Cd₂Hg₂SeSTe₂ (space group Pmm2) (periodic 1/1 multilayer) was studied in PBEsol, where its formation energy equals -0.30 eV per atom.
Within PBE, CoNiAgCuSn₄ (space group Pm) (periodic 2/2 multilayer) (remark: doubtful: the k-mesh, or the interpolation on it, may be too coarse) is found to have a density of states within about 0.4 eV of the Fermi level of 0.582 states/eV per atom.